Formula & Symmetry & Theory & Result \\
\hline
LaWSbO$_{6}$ & P2$_{1}$2$_{1}$2$_{1}$, orthorhombic & GGA-PBEsol & ρ 6.61 g cm⁻³; signed distance to the hull of all other phases (positive above) 72 meV atom⁻¹ \\
Ag$_{2}$MgSn$_{2}$Cl$_{8}$ & Pnn2, orthorhombic & r2SCAN+rVV10 & ρ 3.71 g cm⁻³; signed distance to the hull of all other phases (positive above) 54 meV atom⁻¹; cohesive energy per atom 3.20 eV/atom \\